Calculated properties

When the reaction Si-O + H2O → Si-OH + H-O of one molecule with one Si-O bond in organosilicate glass (SiCOH) with two methyl groups to three Si (modelled as Si27C18O45H54) (at one 1.62 Å bond picked as typical, with the attacked Si bonded to 3 O and 1 C, and the leaving O to 2 Si at an angle of 150° to the bond, with the molecule beside it, before it reacts) is calculated with r2SCAN+rVV10 (remark: the glass is a bond-switching model), the net charge on the attacked Si by Bader partitioning is 3.16 e, the QTAIM charge of the leaving O atom is -1.63 e, the net atomic charge of the molecule's O from Bader analysis is -1.26 e and the Bader effective charge of the H atom that undergoes transfer is 0.61 e.
When the reaction Si-O + HBr → Si-Br + H-O of one molecule with one Si-O bond in vitreous Si2N2O (at one 1.63 Å bond picked for a low transition state and for a low product, with the attacked Si bonded to 3 O and 1 N, and the leaving O to 2 Si at an angle of 120° to the bond, with the molecule beside it, before it reacts) is calculated with r2SCAN+rVV10 (remark: a learned potential made the glass), the net charge on the attacked Si by Bader partitioning is 3.19 e, the QTAIM charge of the leaving O atom is -1.64 e, the net atomic charge of the molecule's Br from Bader analysis is -0.14 e and the Bader effective charge of the H atom that undergoes transfer is 0.19 e.
We ran r2SCAN+rVV10 on the reaction Si-CH3 + H2O → Si-OH + CH4 of one molecule with one Si-CH3 bond in a-SiC:H (42 at.% H, Si40C44H60) (at one 1.89 Å bond picked as typical, with the attacked Si bonded to 4 C, and the leaving C to 3 H and 1 Si at angles of 104°, 109° and 122° to the bond, before the molecule comes) (remark: the glass is a bond-switching model) and found that its net charge on the attacked Si by Bader partitioning is 2.79 e and its QTAIM charge of the leaving C atom is -0.72 e.
We ran r2SCAN+rVV10 on the reaction Si-C + H2 → Si-H + H-C of one molecule with one Si-C bond in hydrogenated amorphous SiCN with 39 atomic percent hydrogen (simulated as Si36N22C28H54) (in the cleavage product of one 1.92 Å bond selected for a low-lying TS, attacked Si originally coordinated to 2 N and 2 C, departing C to 1 H and 3 Si at 93°, 102° and 146° relative to that bond) (remark: the glass is a bond-switching model) and found that its net charge on the attacked Si by Bader partitioning is 2.87 e, its QTAIM charge of the leaving C atom is -1.47 e, its atoms-in-molecules (AIM) net charge of the molecule's attacking hydrogen is -0.66 e and its Bader effective charge of the H atom that undergoes transfer is 0.03 e.
When the reaction Si-H + H2S → Si-SH + H2 of one molecule with one Si-H bond in amorphous Si44N62H26 (a model of SiN:H at 20 at.% H concentration) (at one 1.48 Å bond picked for a low product, with the attacked Si bonded to 1 H and 3 N, and the leaving H to 1 Si, before the molecule comes) is calculated with r2SCAN+rVV10 (remark: the glass is a bond-switching model), the net charge on the attacked Si by Bader partitioning is 2.96 e and the QTAIM charge of the leaving H atom is -0.66 e.
When the reaction Si-O + NH3 → Si-NH2 + H-O of one molecule with one Si-O bond in vitreous SiO2 (at a representative 1.61 Å Si–O bond, attacked Si coordinated by 4 O, leaving O by 2 Si, Si–O–Si angle 158°, before adsorption of the molecule) is calculated with r2SCAN+rVV10 (remark: a learned potential made the glass), the net charge on the attacked Si by Bader partitioning is 3.27 e and the QTAIM charge of the leaving O atom is -1.64 e.
We ran r2SCAN+rVV10 on the reaction Si-C + HF → Si-F + H-C of one molecule with one Si-C bond in amorphous Si40O40N18C10H14 cell representing SiOCN with 11 at.% H (at one 1.84 Å bond picked for a low transition state, with the attacked Si bonded to 2 O, 1 N and 1 C, and the leaving C to 4 Si at angles of 96°, 103° and 119° to the bond, with the molecule beside it, before it reacts) (remark: the glass is a bond-switching model) and found that its net charge on the attacked Si by Bader partitioning is 3.12 e, its QTAIM charge of the leaving C atom is -2.84 e, its net atomic charge of the molecule's F from Bader analysis is -0.79 e and its Bader effective charge of the H atom that undergoes transfer is 0.76 e.
When the reaction Si-C + NH3 → Si-NH2 + H-C of one molecule with one Si-C bond in amorphous Si28B24N54C8H10 cell representing SiBCN with 8 at.% H (at the saddle point for one representative bond, initial d(Si–C) = 1.82 Å, attacked Si bound to 3 N + 1 C, leaving C to 2 B + 2 Si, initial angles to the bond at C = 104°, 111°, 119°) is calculated with r2SCAN+rVV10 (remark: the glass is a bond-switching model; other bonds change too), the net charge on the attacked Si by Bader partitioning is 3.03 e, the QTAIM charge of the leaving C atom is -2.51 e, the net atomic charge of the molecule's N from Bader analysis is -1.58 e and the Bader effective charge of the H atom that undergoes transfer is 0.38 e.
We ran r2SCAN+rVV10 on the reaction Si-O + H2 → Si-H + H-O of one molecule with one Si-O bond in fluorine-doped silicate glass (SiOF) with 7 at% F (Si36F8O68 supercell) (at a representative 1.62 Å Si–O bond, attacked Si coordinated by 4 O, leaving O by 2 Si, Si–O–Si angle 128°, before adsorption of the molecule) (remark: the glass is a bond-switching model) and found that its net charge on the attacked Si by Bader partitioning is 3.27 e and its QTAIM charge of the leaving O atom is -1.63 e.
When the reaction Si-O + HF → Si-F + H-O of one molecule with one Si-O bond in organosilicate glass (SiCOH) with 25% of its bridges as Si-CH2-Si (Si32C16O48H32 model) (in the TS for cleavage of one 1.62 Å bond selected for a low saddle-point energy, between the attacked Si (bonded to 3 O, 1 C) and the leaving O (bonded to 2 Si, bond angle 127°)) is calculated with r2SCAN+rVV10 (remark: the glass is a bond-switching model; the attacked bond doesn't fully break), the net charge on the attacked Si by Bader partitioning is 3.15 e, the QTAIM charge of the leaving O atom is -1.58 e, the net atomic charge of the molecule's F from Bader analysis is -0.82 e and the Bader effective charge of the H atom that undergoes transfer is 0.70 e.
We ran r2SCAN+rVV10 on the reaction Si-Si + NH3 → Si-NH2 + H-Si of one molecule with one Si-Si bond in amorphous SiOₓ with x = 1.5 (modelled as Si44O66) (at one 2.42 Å bond picked for a low transition state, with the attacked Si bonded to 2 O and 2 Si, and the leaving Si to 2 O and 2 Si at angles of 101°, 105° and 125° to the bond, before the molecule comes) (remark: the glass is a bond-switching model) and found that its net charge on the attacked Si by Bader partitioning is 1.68 e and its QTAIM charge of the leaving Si atom is 1.64 e.
When the reaction Si-Si + NH3 → Si-NH2 + H-Si of one molecule with one Si-Si bond in hydrogenated amorphous silicon, with 10% H (modelled as H12Si108) (at one 2.45 Å bond picked for a low product, with the attacked Si bonded to 1 H and 3 Si, and the leaving Si to 4 Si at angles of 109°, 119° and 122° to the bond, before the molecule comes) is calculated with r2SCAN+rVV10 (remark: a learned potential made the glass), the net charge on the attacked Si by Bader partitioning is 0.44 e and the QTAIM charge of the leaving Si atom is 0.04 e.
We ran r2SCAN+rVV10 on the reaction Si-N + HF → Si-F + H-N of one molecule with one Si-N bond in amorphous hydrogenated silicon-rich nitride (SiN:H) with 13 atomic percent hydrogen (simulation cell Si52N56H16) (at one 1.85 Å bond picked for a low transition state, with the attacked Si bonded to 4 N, and the leaving N to 3 Si at angles of 110° and 131° to the bond, before the molecule comes) (remark: the glass is a bond-switching model) and found that its net charge on the attacked Si by Bader partitioning is 3.03 e and its QTAIM charge of the leaving N atom is -2.25 e.
When the reaction Si-CH3 + HCl → Si-Cl + CH4 of one molecule with one Si-CH3 bond in amorphous carbon-doped silicon oxide (SiCOH) with a methyl/Si molar ratio of one third (represented by Si30C10O55H30) (at one 1.84 Å bond picked for a low transition state, with the attacked Si bonded to 3 O and 1 C, and the leaving C to 3 H and 1 Si at angles of 110°, 111° and 112° to the bond, before the molecule comes) is calculated with r2SCAN+rVV10 (remark: the glass is a bond-switching model), the net charge on the attacked Si by Bader partitioning is 3.15 e and the QTAIM charge of the leaving C atom is -0.78 e.
When the reaction Si-O + HF → Si-F + H-O of one molecule with one Si-O bond in amorphous Si40O70 cell representing SiOₓ at x = 1.75 (at one 1.65 Å bond picked for a low transition state, with the attacked Si bonded to 3 O and 1 Si, and the leaving O to 2 Si at an angle of 135° to the bond, at the transition state) is calculated with r2SCAN+rVV10 (remark: the glass is a bond-switching model), the net charge on the attacked Si by Bader partitioning is 2.37 e, the QTAIM charge of the leaving O atom is -1.56 e, the net atomic charge of the molecule's F from Bader analysis is -0.80 e and the Bader effective charge of the H atom that undergoes transfer is 0.69 e.